Simulation summary

ionizing collision of an electron with a free B(SiCl₃)Cl₂ molecule producing B(SiCl₃)Cl + Cl⁺ + 2e by ωB97M-V//ωB97X-D3(BJ) (remark: not checked against measurements) -> minimum energy thermochemically required for the reaction at 0 K 18.13 eV